First-principles data

CuYBaTe3 (space group Cmcm), (011) slab; r²SCAN+rVV10; surface energy γ: 0.51 J/m²
Ti3PdZn2 (space group Pmmm), no spin; r²SCAN; volume per atom: 15.2 Å³ per atom
Ta5Ge3 (space group I4/mcm); RPBE; adsorption energy of atomic hydrogen at the GGA-RPBE level: -0.97 eV
ordered In0.75Al1.25O3 (space group Ia-3d); HSE06; volume per atom: 10.3 Å³ per atom
Cu2BeGeTe4 (space group I-4), neutral Te vacancy; HSE06; change in total supercell magnetisation on introducing a vacancy: 0.00 Bohr magnetons
Ga2CoZr6 (space group P-62m); r²SCAN; incompressibility: 113 GPa
cubic NiSrO3; r²SCAN; net magnetic moment μ: 0.24 Bohr magnetons per atom
Ti6BN3 (space group P21/m); r²SCAN; shear modulus G: 116 GPa; elastic modulus: 293 GPa
Al3Pd2Ti (space group P4/mmm); r²SCAN; shear modulus G: 65 GPa; elastic modulus: 170 GPa
Ba2LaC3O9F (space group P2_1/m); r²SCAN; ρ_calc: 4.66 g/cm^3; formation energy ΔEcp relative to the most competing phases: -3 meV atom⁻¹; cohesion energy: 6.22 eV/atom
NiB (space group Cmcm), (111) surface; r²SCAN (remark: on (111), next to B and Ni, at a higher saddle than the lowest, with the bond at 1.85 Å); TS energy for N2 bond scission calculated with the r2SCAN meta-GGA: 1.869 eV
ZrSiO4 (space group I41/amd); HSE06; calculated lowest direct bandgap: 6.73 eV
MgGeAs2 (space group I-42d), neutral Mg vacancy, Mg-rich; r²SCAN; energy of formation: 3.47 eV
Co24OS32 (space group Cm), spin-restricted; r²SCAN; formation enthalpy: -0.45 eV/atom
VScSi (space group Pmmn); r²SCAN+rVV10; formation enthalpy: -0.70 eV/atom
Au2SrF8 (space group I422); r²SCAN; incompressibility: 32 GPa